Computed values

a dielectric-dependent hybrid + spin-orbit coupling run on LaScO₃/Y₀.₅Bi₀.₅Al₀.₂₅Sc₀.₇₅O₃ interface on GdScO₃(001) (remark: this method failed a lab check: barrier for electrons) finished: CBO (Y₀.₅Bi₀.₅Al₀.₂₅Sc₀.₇₅O₃ relative to LaScO₃) = -1.17 eV
HSE06 + spin-orbit coupling run on InAs/In₀.₂₅Al₀.₂₅Ga₀.₅As interface on In₀.₆₂₅Al₀.₃₇₅As(001) finished: CBO (In₀.₂₅Al₀.₂₅Ga₀.₅As relative to InAs) = 0.495 eV, VBO (InAs relative to In₀.₂₅Al₀.₂₅Ga₀.₅As) = 0.127 eV, calculated bandgap of InAs = 0.319 eV, calculated bandgap of In₀.₂₅Al₀.₂₅Ga₀.₅As = 0.941 eV
HSE06 + spin-orbit coupling run on Si₀.₃₇₅Ge₀.₆₂₅/Si₀.₁₂₅Ge₀.₈₇₅ interface on Ge(001) finished: CBO (Si₀.₁₂₅Ge₀.₈₇₅ relative to Si₀.₃₇₅Ge₀.₆₂₅) = 0.234 eV, VBO (Si₀.₃₇₅Ge₀.₆₂₅ relative to Si₀.₁₂₅Ge₀.₈₇₅) = -0.142 eV, calculated bandgap of Si₀.₃₇₅Ge₀.₆₂₅ = 0.719 eV, calculated bandgap of Si₀.₁₂₅Ge₀.₈₇₅ = 0.811 eV
HSE06 + spin-orbit coupling run on InP/InP₀.₈₇₅Sb₀.₁₂₅ interface on InP(001) finished: CBO (InP₀.₈₇₅Sb₀.₁₂₅ relative to InP) = -0.0944 eV, VBO (InP relative to InP₀.₈₇₅Sb₀.₁₂₅) = -0.365 eV, calculated bandgap of InP = 1.38 eV, calculated bandgap of InP₀.₈₇₅Sb₀.₁₂₅ = 0.925 eV
a dielectric-dependent hybrid + spin-orbit coupling run on β-Al₀.₂₅In₀.₂₅Ga₁.₅O₃/β-Al₀.₅In₀.₂₅Ga₁.₂₅O₃ interface on β-Ga₂O₃(2̄01) finished: CBO (β-Al₀.₅In₀.₂₅Ga₁.₂₅O₃ relative to β-Al₀.₂₅In₀.₂₅Ga₁.₅O₃) = 0.161 eV, calculated bandgap of β-Al₀.₂₅In₀.₂₅Ga₁.₅O₃ = 5.05 eV, calculated bandgap of β-Al₀.₅In₀.₂₅Ga₁.₂₅O₃ = 5.18 eV
HSE06 + spin-orbit coupling run on In₀.₁₈₇₅Al₀.₁₂₅Ga₀.₆₈₇₅As/In₀.₁₈₇₅Al₀.₁₂₅Ga₀.₆₈₇₅As₀.₈₁₂₅P₀.₁₈₇₅ interface on GaAs(001) finished: CBO (In₀.₁₈₇₅Al₀.₁₂₅Ga₀.₆₈₇₅As₀.₈₁₂₅P₀.₁₈₇₅ relative to In₀.₁₈₇₅Al₀.₁₂₅Ga₀.₆₈₇₅As) = 0.0877 eV, VBO (In₀.₁₈₇₅Al₀.₁₂₅Ga₀.₆₈₇₅As relative to In₀.₁₈₇₅Al₀.₁₂₅Ga₀.₆₈₇₅As₀.₈₁₂₅P₀.₁₈₇₅) = 0.106 eV, calculated bandgap of In₀.₁₈₇₅Al₀.₁₂₅Ga₀.₆₈₇₅As = 1.23 eV, calculated bandgap of In₀.₁₈₇₅Al₀.₁₂₅Ga₀.₆₈₇₅As₀.₈₁₂₅P₀.₁₈₇₅ = 1.42 eV
a dielectric-dependent hybrid + spin-orbit coupling run on K₀.₅Ag₀.₅SbO₃/La₀.₅Bi₀.₅Ga₀.₇₅Sc₀.₂₅O₃ interface on SrTiO₃(001) (remark: this method failed a lab check: barrier for electrons) finished: CBO (La₀.₅Bi₀.₅Ga₀.₇₅Sc₀.₂₅O₃ relative to K₀.₅Ag₀.₅SbO₃) = 3.07 eV
HSE06 + spin-orbit coupling run on In₀.₃₁₂₅Ga₀.₆₈₇₅Sb/In₀.₁₂₅Al₀.₈₇₅As₀.₀₆₂₅Sb₀.₉₃₇₅ interface on In₀.₂₅Ga₀.₇₅Sb(001) finished: CBO (In₀.₁₂₅Al₀.₈₇₅As₀.₀₆₂₅Sb₀.₉₃₇₅ relative to In₀.₃₁₂₅Ga₀.₆₈₇₅Sb) = 0.685 eV, VBO (In₀.₃₁₂₅Ga₀.₆₈₇₅Sb relative to In₀.₁₂₅Al₀.₈₇₅As₀.₀₆₂₅Sb₀.₉₃₇₅) = 0.426 eV, calculated bandgap of In₀.₃₁₂₅Ga₀.₆₈₇₅Sb = 0.297 eV, calculated bandgap of In₀.₁₂₅Al₀.₈₇₅As₀.₀₆₂₅Sb₀.₉₃₇₅ = 1.41 eV
HSE06 + spin-orbit coupling run on Al₀.₁₈₇₅Ga₀.₈₁₂₅N/In₀.₁₂₅Al₀.₃₁₂₅Ga₀.₅₆₂₅N interface on Al₀.₁₈₇₅Ga₀.₈₁₂₅N(101̄0) finished: CBO (In₀.₁₂₅Al₀.₃₁₂₅Ga₀.₅₆₂₅N relative to Al₀.₁₈₇₅Ga₀.₈₁₂₅N) = -0.212 eV, calculated bandgap of Al₀.₁₈₇₅Ga₀.₈₁₂₅N = 3.62 eV, calculated bandgap of In₀.₁₂₅Al₀.₃₁₂₅Ga₀.₅₆₂₅N = 3.29 eV
HSE06 + spin-orbit coupling run on GaP/AlAs₀.₃₁₂₅P₀.₆₈₇₅ interface on AlAs₀.₀₆₂₅P₀.₉₃₇₅(001) finished: CBO (AlAs₀.₃₁₂₅P₀.₆₈₇₅ relative to GaP) = -0.481 eV, VBO (GaP relative to AlAs₀.₃₁₂₅P₀.₆₈₇₅) = 0.381 eV, calculated bandgap of GaP = 2.11 eV, calculated bandgap of AlAs₀.₃₁₂₅P₀.₆₈₇₅ = 2.01 eV
HSE06 + spin-orbit coupling run on In₀.₃₁₂₅Ga₀.₆₈₇₅As₀.₆₂₅P₀.₃₇₅/AlAs interface on GaAs(001) finished: CBO (AlAs relative to In₀.₃₁₂₅Ga₀.₆₈₇₅As₀.₆₂₅P₀.₃₇₅) = 0.187 eV, VBO (In₀.₃₁₂₅Ga₀.₆₈₇₅As₀.₆₂₅P₀.₃₇₅ relative to AlAs) = 0.472 eV, calculated bandgap of In₀.₃₁₂₅Ga₀.₆₈₇₅As₀.₆₂₅P₀.₃₇₅ = 1.31 eV, calculated bandgap of AlAs = 1.97 eV
HSE06 + spin-orbit coupling run on AlP₀.₆₈₇₅Sb₀.₃₁₂₅/Al₀.₉₃₇₅Ga₀.₀₆₂₅P interface on GaAs(001) finished: CBO (Al₀.₉₃₇₅Ga₀.₀₆₂₅P relative to AlP₀.₆₈₇₅Sb₀.₃₁₂₅) = -0.267 eV, VBO (AlP₀.₆₈₇₅Sb₀.₃₁₂₅ relative to Al₀.₉₃₇₅Ga₀.₀₆₂₅P) = 0.713 eV, calculated bandgap of AlP₀.₆₈₇₅Sb₀.₃₁₂₅ = 1.42 eV, calculated bandgap of Al₀.₉₃₇₅Ga₀.₀₆₂₅P = 1.87 eV
HSE06 + spin-orbit coupling run on Ge/Si₀.₇₈₁₂₅Ge₀.₂₁₈₇₅ interface on Si₀.₀₃Ge₀.₉₇(001) finished: CBO (Si₀.₇₈₁₂₅Ge₀.₂₁₈₇₅ relative to Ge) = -0.590 eV, VBO (Ge relative to Si₀.₇₈₁₂₅Ge₀.₂₁₈₇₅) = 0.430 eV, calculated bandgap of Ge = 0.715 eV, calculated bandgap of Si₀.₇₈₁₂₅Ge₀.₂₁₈₇₅ = 0.554 eV
HSE06 + spin-orbit coupling run on In₀.₁₂₅Al₀.₅₆₂₅Ga₀.₃₁₂₅As/In₀.₅₆₂₅Al₀.₄₃₇₅As₀.₈₁₂₅P₀.₁₈₇₅ interface on InP(001) finished: CBO (In₀.₅₆₂₅Al₀.₄₃₇₅As₀.₈₁₂₅P₀.₁₈₇₅ relative to In₀.₁₂₅Al₀.₅₆₂₅Ga₀.₃₁₂₅As) = -0.172 eV, VBO (In₀.₁₂₅Al₀.₅₆₂₅Ga₀.₃₁₂₅As relative to In₀.₅₆₂₅Al₀.₄₃₇₅As₀.₈₁₂₅P₀.₁₈₇₅) = 0.133 eV, calculated bandgap of In₀.₁₂₅Al₀.₅₆₂₅Ga₀.₃₁₂₅As = 1.49 eV, calculated bandgap of In₀.₅₆₂₅Al₀.₄₃₇₅As₀.₈₁₂₅P₀.₁₈₇₅ = 1.45 eV
HSE06 + spin-orbit coupling run on In0.1875Ga0.8125As0.1875P0.8125/GaAs0.8125P0.1875 on GaAs(001) finished: CBO (GaAs₀.₈₁₂₅P₀.₁₈₇₅ relative to In₀.₁₈₇₅Ga₀.₈₁₂₅As₀.₁₈₇₅P₀.₈₁₂₅) = -0.175 eV, VBO (In₀.₁₈₇₅Ga₀.₈₁₂₅As₀.₁₈₇₅P₀.₈₁₂₅ relative to GaAs₀.₈₁₂₅P₀.₁₈₇₅) = -0.232 eV, calculated bandgap of In₀.₁₈₇₅Ga₀.₈₁₂₅As₀.₁₈₇₅P₀.₈₁₂₅ = 1.87 eV, calculated bandgap of GaAs₀.₈₁₂₅P₀.₁₈₇₅ = 1.46 eV
a dielectric-dependent hybrid + spin-orbit coupling run on β-Al0.5Ga1.5O3/β-Al0.75Ga1.25O3 on β-Al0.75Ga1.25O3(010) finished: CBO (β-Al₀.₇₅Ga₁.₂₅O₃ relative to β-Al₀.₅Ga₁.₅O₃) = 0.298 eV, calculated bandgap of β-Al₀.₅Ga₁.₅O₃ = 5.62 eV, calculated bandgap of β-Al₀.₇₅Ga₁.₂₅O₃ = 5.97 eV
HSE06 + spin-orbit coupling run on ZnSe/ZnTe on CdS(001) finished: CBO (ZnTe relative to ZnSe) = 0.868 eV, VBO (ZnSe relative to ZnTe) = -0.901 eV, calculated bandgap of ZnSe = 2.05 eV, calculated bandgap of ZnTe = 2.02 eV; vs experiment: the interface of ZnSe with ZnTe: valence band offset = 0.6 eV (ZnTe's edge is the higher, approximate value)
HSE06 + spin-orbit coupling run on In₀.₆₈₇₅Al₀.₃₁₂₅Sb/In₀.₈₁₂₅Al₀.₁₈₇₅Sb interface on InSb(001) finished: CBO (In₀.₈₁₂₅Al₀.₁₈₇₅Sb relative to In₀.₆₈₇₅Al₀.₃₁₂₅Sb) = -0.123 eV, VBO (In₀.₆₈₇₅Al₀.₃₁₂₅Sb relative to In₀.₈₁₂₅Al₀.₁₈₇₅Sb) = -0.0164 eV, calculated bandgap of In₀.₆₈₇₅Al₀.₃₁₂₅Sb = 0.448 eV, calculated bandgap of In₀.₈₁₂₅Al₀.₁₈₇₅Sb = 0.309 eV
a dielectric-dependent hybrid + spin-orbit coupling run on LaScO₃/Ba₀.₅Sr₀.₅TiO₃ interface on Ba₀.₅Sr₀.₅TiO₃(001) (remark: this method failed a lab check: barrier for electrons) finished: CBO (Ba₀.₅Sr₀.₅TiO₃ relative to LaScO₃) = -2.71 eV
HSE06 + spin-orbit coupling run on Zn₀.₅Cd₀.₅Se/Hg₀.₁₈₇₅Cd₀.₄₃₇₅Mg₀.₃₇₅S interface on Zn₀.₇₅Cd₀.₂₅Se(001) finished: CBO (Hg₀.₁₈₇₅Cd₀.₄₃₇₅Mg₀.₃₇₅S relative to Zn₀.₅Cd₀.₅Se) = -0.0847 eV, VBO (Zn₀.₅Cd₀.₅Se relative to Hg₀.₁₈₇₅Cd₀.₄₃₇₅Mg₀.₃₇₅S) = 0.751 eV, calculated bandgap of Zn₀.₅Cd₀.₅Se = 1.73 eV, calculated bandgap of Hg₀.₁₈₇₅Cd₀.₄₃₇₅Mg₀.₃₇₅S = 2.40 eV
HSE06 + spin-orbit coupling run on In₀.₅₆₂₅Ga₀.₄₃₇₅Sb/In₀.₈₇₅Al₀.₁₂₅As₀.₈₇₅Sb₀.₁₂₅ interface on Al₀.₇₅Ga₀.₂₅Sb(001) finished: CBO (In₀.₈₇₅Al₀.₁₂₅As₀.₈₇₅Sb₀.₁₂₅ relative to In₀.₅₆₂₅Ga₀.₄₃₇₅Sb) = -0.592 eV, VBO (In₀.₅₆₂₅Ga₀.₄₃₇₅Sb relative to In₀.₈₇₅Al₀.₁₂₅As₀.₈₇₅Sb₀.₁₂₅) = 0.638 eV, calculated bandgap of In₀.₅₆₂₅Ga₀.₄₃₇₅Sb = 0.245 eV, calculated bandgap of In₀.₈₇₅Al₀.₁₂₅As₀.₈₇₅Sb₀.₁₂₅ = 0.291 eV
HSE06 + spin-orbit coupling run on Al0.75Ga0.25As0.5625Sb0.4375/GaAs0.4375Sb0.5625 on InP(001) finished: CBO (GaAs₀.₄₃₇₅Sb₀.₅₆₂₅ relative to Al₀.₇₅Ga₀.₂₅As₀.₅₆₂₅Sb₀.₄₃₇₅) = -0.401 eV, VBO (Al₀.₇₅Ga₀.₂₅As₀.₅₆₂₅Sb₀.₄₃₇₅ relative to GaAs₀.₄₃₇₅Sb₀.₅₆₂₅) = -0.450 eV, calculated bandgap of Al₀.₇₅Ga₀.₂₅As₀.₅₆₂₅Sb₀.₄₃₇₅ = 1.54 eV, calculated bandgap of GaAs₀.₄₃₇₅Sb₀.₅₆₂₅ = 0.693 eV
HSE06 + spin-orbit coupling run on Cd₀.₁₈₇₅Zn₀.₈₁₂₅O/Cd₀.₂₅Zn₀.₇₅O interface on Cd₀.₁₈₇₅Zn₀.₈₁₂₅O(101̄0) finished: CBO (Cd₀.₂₅Zn₀.₇₅O relative to Cd₀.₁₈₇₅Zn₀.₈₁₂₅O) = -0.0995 eV, calculated bandgap of Cd₀.₁₈₇₅Zn₀.₈₁₂₅O = 1.95 eV, calculated bandgap of Cd₀.₂₅Zn₀.₇₅O = 1.92 eV
HSE06 + spin-orbit coupling run on In0.0625Al0.125Ga0.8125As/In0.6875Al0.25Ga0.0625As0.3125P0.6875 on GaAs(001) finished: CBO (In₀.₆₈₇₅Al₀.₂₅Ga₀.₀₆₂₅As₀.₃₁₂₅P₀.₆₈₇₅ relative to In₀.₀₆₂₅Al₀.₁₂₅Ga₀.₈₁₂₅As) = 0.0324 eV, VBO (In₀.₀₆₂₅Al₀.₁₂₅Ga₀.₈₁₂₅As relative to In₀.₆₈₇₅Al₀.₂₅Ga₀.₀₆₂₅As₀.₃₁₂₅P₀.₆₈₇₅) = 0.274 eV, calculated bandgap of In₀.₀₆₂₅Al₀.₁₂₅Ga₀.₈₁₂₅As = 1.36 eV, calculated bandgap of In₀.₆₈₇₅Al₀.₂₅Ga₀.₀₆₂₅As₀.₃₁₂₅P₀.₆₈₇₅ = 1.67 eV